Calculated properties

Task: estimate the r2SCAN meta-GGA result for interstitial Cu in WN in Pm$\bar{3}$m (remark: not checked against measurements).
Answer: solution energy of Cu relative to bulk Cu 2.47 eV

Task: estimate the r²SCAN ΔSCF on r²SCAN+rVV10 geometries result for an In atom (in C2H6In; bonded to 2 C, and to 2 O of the surface) of the adsorbed product of the step O-H* + InMe3 → O-InMe2* + CH4 on low-cristobalite SiO$_2$ (101) facet terminated by single silanols at 4.9/nm² (coverage 0.61 × 10¹⁴ cm⁻²) (remark: its lab check passed, but had no case like this; its calibration, in a metal, may not carry over; the product may have lower forms).
Answer: E$_B$(In 3d5/2) (adsorbate-free surface E$_{vac}$ = 0, calibrated to one experimental line) 450.46 eV

Task: estimate the r2SCAN meta-GGA result for a regular Si-O bond near the interface of nitrided SiO2 on 4H-SiC(11-20) (0.7 Å into the amorphous SiO2 from interface 1, total charge 0, reaction: Si-O + H2 → Si-H + H-O) (remark: one path at one site in one model; not checked against measurements).
Answer: initial-state energy on the reaction path, measured from the bare neutral site and isolated H$_2$ 0.21 eV, TS energy referenced to the separated reactants, neutral site and gas-phase H$_2$ 2.67 eV and energy of the final state with respect to the neutral site plus free H$_2$ 2.11 eV

Task: estimate the r2SCAN meta-GGA result for an O atom (bonded to 2 Ga and 1 Zn; 3.95 Å from the defect) at interstitial H (charge +1; as a hydroxyl; nearest metals Ga at 2.5 Å, Zn at 2.7 Å, In at 2.8 Å, Ga at 3.4 Å and Ga at 3.4 Å) in amorphous In-Ga-Zn oxide (In:Ga:Zn = 1:3:2) (remark: such values missed their lab check; a learned potential made the glass).
Answer: oxygen-17 quadrupolar coupling C_Q 4.61 MHz and asymmetry η$_Q$ of the quadrupole coupling tensor 0.54

Q: What does RPBE//rev-vdW-DF2 give for Ta(NH)Br4 adsorbed on N-terminated ε-TaN(10-11) (remark: the same calculation in rev-vdW-DF2 missed its lab check)?
A: The E$_f$ (vs. Ta(s), HBr(g), NH$_3$(g), H$_2$(g)) is -6.55 eV.

Task: estimate the LAK ΔSCF on r²SCAN geometries result for a Zn atom (with a share of the trapped electrons; neighbours O at 1.96, 2.01 and 2.06 Å; nearest metal Zn at 2.48 Å; 3.6 Å from the defect) at interstitial H (charge -1; as a hydroxyl; nearest metals Zn at 2.4 Å, Zn at 2.5 Å, In at 2.6 Å, Zn at 2.7 Å and In at 2.9 Å) in amorphous In-Zn mixed oxide with a molar In-to-Zn ratio of 1:5 (remark: not checked against measurements; a learned potential made the glass; it may ionize in a larger cell; metals trap two of the electrons, and in HSE06 such forms are almost never as stable as charge +1; without the cell's charged background, about 0.2 eV higher per unit of positive charge).
Answer: ΔE$_B$(Zn 2p) with respect to the pristine-film Zn average -0.30 eV

Task: estimate the optB88-vdW//rev-vdW-DF2 result for CCCCC* dissociation into CCCC* and C* on the Si-terminated IrSi(011) surface (lattice parameters b < a < c) (remark: not checked against measurements).
Answer: ΔE$_{rxn}$ (species adsorbed separately) 0.91 eV

Task: estimate the r²SCAN-D4//ωB97X-D3(BJ) result for gaseous WO2Br⁻ (singlet, anion of: bromodioxotungsten).
Answer: E$_{el}$(S = 1) − E$_{el}$(S = 0) 0.29 eV

Task: estimate the r2SCAN meta-GGA result for a Zn atom (bonded to 4 O; 3.09 Å from the defect) at interstitial H (charge -1; as a hydroxyl; nearest metals Ga at 2.4 Å, Zn at 2.5 Å, Zn at 2.5 Å, Zn at 2.6 Å and Zn at 3.0 Å) in amorphous Ga-Zn oxide (Ga:Zn = 1:5) (remark: such values missed their lab check; a learned potential made the glass; it may ionize in a larger cell; metals trap two of the electrons, and in HSE06 such forms are almost never as stable as charge +1; includes a lasting rearrangement of the glass; the sign means little, as η is near 1).
Answer: ⁶⁷Zn quadrupole coupling constant (C_Q) -20.6 MHz and asymmetry η$_Q$ of the quadrupole coupling tensor 0.94

Task: estimate the r²SCAN+rVV10//rev-vdW-DF2 result for a TiSi(201) slab in Pnma (outer planes as cut: TiSi/Si/Si/TiSi at depths of 0.0/0.6/0.9/1.5 Å, axes: 6.5 × 3.6 × 5.0 Å) (remark: not checked against measurements).
Answer: WF 4.11 eV

Q: What does ωB97M-V/C-PCM//B3LYP-D4 give for the aqueous reaction H2O + Ge(SiH3)(OSiH3)3 → Ge(OH)(OSiH3)3 + SiH4 (undissociated molecules at 1 mol/L in pure water, no explicit solvent) (remark: checked against only a few measurements)?
A: The ΔG$_{rxn}$ at 25 °C is -25.8 kJ/mol.

Q: What does r²SCAN on r²SCAN+rVV10 geometries give for the reaction Ti-O + H2O → Ti-OH + H-O of one molecule with one Ti-O bond in a-TiSi$_2$O$_6$ (minimum encountered when sampling such bonds) (remark: barely checked against measurements; a learned potential made the glass; probably about 0.2 eV too low, to judge by coupled cluster on molecules; the search is unsure in glasses with a metal)?
A: The transition-state energy relative to the gas-phase molecule and pristine glass is -0.37 eV.

Task: estimate the HSE06 ΔSCF on r²SCAN geometries result for an O atom (neighbours Ga at 1.83 Å (which has 5 O), Zn at 1.83 Å (4 O), Ga at 1.85 Å (4 O); 2.98 Å from the defect) at an O vacancy holding one H (charge +1; as H on metal; the missing O was bonded to 3 Ga; nearest metals Ga at 1.9 Å, Ga at 2.4 Å, Ga at 2.6 Å, Ga at 3.0 Å and Zn at 3.3 Å) in amorphous Ga-Zn mixed oxide with a molar Ga-to-Zn ratio of 2:1 (remark: not checked against measurements; a learned potential made the glass; includes a lasting rearrangement of the glass; without the cell's charged background, about 0.2 eV higher per unit of positive charge).
Answer: ΔE$_B$(O 1s) with respect to the pristine-film O average -0.69 eV

Q: What does ωB97M-V/SMD//B3LYP-D4 give for the reaction Si(OH)$_3$-SiH$_3$ + HF (Si-Si cleavage, aqueous, Si cluster model) (microsolvated by 3 extra waters, 1 mol/L etchant, associative route) (remark: this method missed its lab check)?
A: The ΔE$_{el}$(separated reactants → reactant complex) is -33.7 kJ/mol, the ΔE$_{el}$(separated reactants → TS1, Si–F formation + 2 H transfers) is -5.9 kJ/mol, the ΔE$_{el}$(separated reactants → intermediate adduct) is -30.8 kJ/mol, the electronic energy of the second transition state relative to the separated reactants (Si-Si breaks and 3 H transfers) is 20.6 kJ/mol and the electronic energy of the product complex relative to the isolated reactants is -165.9 kJ/mol.

Q: What does HSE06 on r²SCAN+rVV10 geometries give for wurtzite Ga$_{0.75}$Sc$_{0.25}$N doped with 50% Al on the cation sites (fully relaxed, single Al$_{24}$Sc$_{12}$Ga$_{12}$N$_{48}$ SQS) (remark: this method missed its lab check)?
A: The theoretical band gap (counting any defect levels) is 4.60 eV.

Q: What does RPBE//rev-vdW-DF2 give for Cl* on Co/Si-terminated CoSi$_2$(110) (remark: the same calculation in rev-vdW-DF2 missed its lab check)?
A: The surface binding energy of the adsorbate, E$_b$ (negative if bound) is -2.90 eV and the reaction energy of formation from gaseous HCl and gaseous H$_2$ is -0.70 eV.

Q: What does ωB97X-D3(BJ) give for gaseous TiOBr⁻ (triplet, anion of: bromooxotitanium)?
A: The Ti–O distance is 1.643 Å, the Ti–Br distance is 2.540 Å and the angle between the Ti–Br and Ti–O bonds is 128 degrees.

Q: What does HISS give for N on Si's site near the interface of HfO2/SiO2 on Si0.75Ge0.25(001) strained to Si (2.7 Å into the Si$_{0.75}$Ge$_{0.25}$ from interface 1, its upper (001) face against SiO$_2$) (remark: one site in one model; one charge is only metastable; the same calculation in HSE06 missed its lab check)?
A: The E(+1/0) − E$_V$, with E$_V$ of Si$_{0.75}$Ge$_{0.25}$ is -0.28 eV.

Q: What does DFT (PBEsol) give for the band of the bend of SiH bonded to three Si (4 modes per cell) at the reacting site before the step Si-H* + HfCp(NMe2)3 → Si-Hf(C5H5)(NMe2)2* + HNMe2 on hydrogen-terminated silicon (100)-(2×1) with one hydrogen atom at each end of every dimer (simulation cell of 1.2 nm²) (remark: not checked against measurements)?
A: The IR band intensity per simulation cell (electric field along the surface normal) is 0.3 km/mol.

Task: estimate the HSE06 + Boltzmann transport with a constant mean free path result for SrPdIn in Pnma (after r2SCAN structural relaxation, unit cell with b < a < c) (remark: not checked against measurements).
Answer: three-axis-averaged transverse orbital Δρ/ρ(0) at Bℓ = 100 T nm (ℓ the mean free path) 3.2 %, three-axis-averaged transverse orbital Δρ/ρ(0) at Bℓ = 1000 T nm (ℓ the mean free path) 77 %, orbital Δρ/ρ (B ∥ I, three-axis average, Bℓ = 100 T nm) 1.6 % and orbital Δρ/ρ (B ∥ I, three-axis average, Bℓ = 1000 T nm) 28 %

Task: estimate the HSE06 on r²SCAN+rVV10 geometries result for P21/c Hf$_{0.5}$Zr$_{0.5}$O$_2$ (epitaxially strained to the (101) plane of the polar phase at -3% biaxial strain, in its own lowest-energy orientation, single Hf$_{16}$Zr$_{16}$O$_{64}$ SQS) (remark: not checked against measurements; the monoclinic phase is strongly distorted).
Answer: theoretical band gap 5.90 eV

Task: estimate the HSE06 hybrid DFT result for near-interface oxygen vacancy in a-SiO$_2$/a-InGaZnO$_4$, structural model 2 (1.8 Å into the amorphous SiO2 from interface 1, total charge +1, reaction: among the atoms of Si-H-Si, a step that breaks In-O, In-O, Zn-O, O-Si and Si-H and forms In-O, In-O, Si-Si and O-H) (remark: one path at one site in one model; a more direct path may be much lower; more than one step, with one saddle converged; the products have a lower arrangement; not checked against measurements).
Answer: activation energy for the reverse reaction, E$_a$,r 1.71 eV

Task: estimate the PBEsol + Boltzmann transport with a constant mean free path result for NiP3 in Im-3 (r2SCAN structure) (remark: the same calculation in r2SCAN missed its lab check).
Answer: apparent carrier concentration from the magnitude of the mean Hall coefficient at 295 K 6.04 ×10²² cm⁻³ and carrier Hall mobility normalised to a mean free path of 1 nm at 295 K 0.506 cm² V⁻¹ s⁻¹

Q: What does HSE06 on r²SCAN geometries give for an O atom (bonded to 1 In, 2 Ga and 1 Zn; 3.07 Å from the defect) at interstitial H (charge -1; as a hydroxyl; nearest metals Zn at 2.5 Å, In at 2.7 Å, In at 2.9 Å, Zn at 3.0 Å and In at 3.4 Å) in amorphous InGaZnO4 of low density (5.24 g/cm³) (remark: such values missed their lab check; a learned potential made the glass; the structure isn't a minimum in HSE06; it may ionize in a larger cell; metals trap two of the electrons, and in HSE06 such forms are almost never as stable as charge +1; the sign means little, as η is near 1)?
A: The oxygen-17 quadrupolar coupling C_Q is -3.01 MHz.

Q: What does ωB97M-V//ωB97X-D3(BJ) give for the gas-phase dissociation Zr(MeCp)2Me(OMe)⁺ → Zr(MeCp)Me(OMe) + MeCp⁺ (remark: not checked against measurements; a ground state's spin is unsure)?
A: The ΔE$_{diss}$(0 K) is 4.56 eV.

Task: estimate the HSE06 on r²SCAN geometries result for a Ga atom (neighbours O at 1.86, 1.91, 1.92 and 2.13 Å; H at 1.83 Å; nearest metal Ga at 3.00 Å; 1.83 Å from the defect) with the most spin in its sphere at an O vacancy holding two H (charge +1; as H2; the missing O was bonded to 1 In and 2 Ga; nearest metals Ga at 2.1 Å, In at 2.5 Å, Ga at 2.6 Å, Ga at 2.9 Å and Ga at 3.4 Å) in amorphous 1:4:1 indium-gallium-zinc oxide (remark: not checked against measurements; a learned potential made the glass; this method's Ga and In couplings were 30 to 70% too small in two measured radicals; the isotropic part lacks core polarization; this form is never the stable one in HSE06).
Answer: Ga-69 isotropic HFCC 1434 MHz, gallium-69 principal hyperfine value of least magnitude 1371 MHz, ⁶⁹Ga hyperfine principal value (intermediate in magnitude) 1373 MHz and ⁶⁹Ga hyperfine principal value (largest in magnitude) 1559 MHz

Q: What does r²SCAN+rVV10 with PBEsol's Born charges and ε∞ give for Ba-doped SrTiO$_3$ perovskite (4 Ba replacing Sr per 8 f.u.) (one quasi-random cell, (001) film clamped to the lattice of SrMoO3, space group Cc, pseudocubic axes a ≤ b, single domain at 0 K and fixed strain) (remark: this method missed its lab check; for one orientation of the dopants; seems to include a switch that may be irreversible; the cell is polar, so this may be a frozen ferroelectric's response; omits the quantum motion that keeps real SrTiO3 non-polar)?
A: The out-of-plane dielectric constant between fields of ±1 MV/cm is 239, the field-induced polarization perpendicular to the film at 1 MV/cm, for the stiffer field polarity is 9.35 μC cm⁻² and the stored energy density U (E = 1 MV/cm, out of plane, stiffer polarity) is 3.82 J/cm³.

Task: estimate the RPA@PBEsol//r²SCAN+rVV10 result for clean C54-TiSi$_2$(001) with adsorbed OH (adsorbed as the whole molecule, 0.64 per square nanometre) (remark: not checked against measurements; the thin slab distorts; the surface is metastable, as it has a lower form).
Answer: adsorption energy, negative when adsorption is favourable -3.91 eV

Q: What does DD-RSH-CAM give for interstitial Pd in 2H-WSe$_2$ (remark: a lower state may be missing; a further charge may be stable; this method missed its lab check)?
A: The sole stable charge state is 0.00 e.

Q: What does HSE06-D3(BJ)//r²SCAN+rVV10 give for the reaction O-H* + Hf(MeCp)2Me2 → O-Hf(MeCp)2Me* + CH4 (Hf(MeCp)2Me2 = dimethylbis(methylcyclopentadienyl)hafnium) at a full inhibitor layer of aniline (bound by aniline + OH* → C6H6N* + H2O; 4.2 per nm²), less one molecule per cell, on amorphous HfO$_2$ with 6.7 OH per 100 Å² of surface (supercell area of 1.19 nm²) (remark: not checked against measurements; a surface atom is drawn up, over an unknown barrier; an unconfirmed saddle; one patch of a glass that a learned potential made)?
A: The transition-state energy relative to the separated reactants is 1.35 eV, the activation energy from the adsorbed state is 2.25 eV and the change in transition-state energy due to the inhibitor (inhibited − uninhibited, most favorable site on each) is 1.97 eV.

Q: What does r²SCAN on r²SCAN+rVV10 geometries give for a surface Ru atom (bonded to 9 Ru, and to N of the adsorbate; level with the adsorbate-free surface's top heavy atom; one of 3 alike) beside the adsorbed product of the step N2H4 → NHNH2* + H* (N2H4 dissociates at a bond to H) on bare Ru(0001) (coverage 0.99 per nm²) (remark: the product may have lower forms)?
A: The atoms-in-molecules (AIM) charge on Ru in the ground state is 0.13 e, the atoms-in-molecules (AIM) charge on Ru with the core vacancy present and its charge counted is -0.16 e and the range of initial-state Ru 3d5/2 core-level shifts among like atoms (max − min) is 0.07 eV.

Q: What does r²SCAN+rVV10 give for a zero-bias MIM junction of FE Hf$_{0.5}$Zr$_{0.5}$O$_2$(001) (Pca2_1) with W(110) on both sides (8 cation planes thick, ordered alloy, bcc W strained to fit the film, abrupt single-domain model, polarization counted from cubic fluorite, with W in place of all the outermost cations and 1 O added for each outermost cation at its top interface, polarized toward the top interface, at the interface that the polarization points away from) (remark: not checked against measurements)?
A: The number of contacts from film Hf to electrode W, normalized by interface area is 15.1 per nm², the smallest interatomic separation between film-side Hf and electrode-side W is 2.94 Å and the average Hf(film)–W(electrode) contact distance is 3.51 Å.